DFT results

RuGe (space group P63/mmc, #194), NiAs-type before relaxation by GGA-PBE -> DOS within ~0.2 eV of EF 0.579 states/eV per atom
alpha-Ti (space group P63/mmc), at 12 GPa by r²SCAN -> DOS within ~0.2 eV of EF 0.827 states/eV per atom, ⟨vF⟩ 3.366 10⁵ m/s
PbSi3C3Sn (space group P3m1, #156) by rVV10 -> DOS within ~0.2 eV of EF 0.217 states/eV per atom
TaNbCo6 (space group P-6m2), +1.2% uniaxial strain along [0001] by GGA-PBEsol -> DOS within ~0.2 eV of EF 0.958 states/eV per atom, total energy per atom referenced to zero strain 2.018 meV atom⁻¹, uniaxial stress (tension positive) 4.921 GPa